amorphous indium-zinc oxide (1:5 In:Zn), Zn atom (bonded to 4 O; 3.18 Å from the defect) at interstitial H (charge -1; as H on metal; nearest metals Zn at 1.7 Å, In at 1.9 Å, Zn at 2.7 Å, Zn at 2.8 Å and Zn at 3.0 Å) by HSE06 on r2SCAN geometries (remark: such values missed their lab check; a learned potential made the glass; usually not the lowest form at this charge; includes a lasting rearrangement of the glass) -> quadrupole coupling C_Q of ⁶⁷Zn 31.2 MHz
amorphous gallium-zinc oxide (1:5 Ga:Zn), Zn atom (neighbours O at 1.93, 1.94 and 1.95 Å; H at 1.68 Å; nearest metal Ga at 2.82 Å; 1.68 Å from the defect) at an O vacancy with one H 2.1 Å away (charge -1; as H on metal; the missing O was bonded to 1 Ga and 2 Zn; the metals nearest to the vacant site are Ga at 1.4 Å, Zn at 1.7 Å, Zn at 1.7 Å, Zn at 2.9 Å and Ga at 3.2 Å) by LAK on r2SCAN geometries (remark: such values missed their lab check; a learned potential made the glass; metals trap two of the electrons, and in HSE06 such forms are almost never as stable as charge +1) -> quadrupole coupling C_Q of ⁶⁷Zn 10.8 MHz, field-gradient asymmetry η 0.68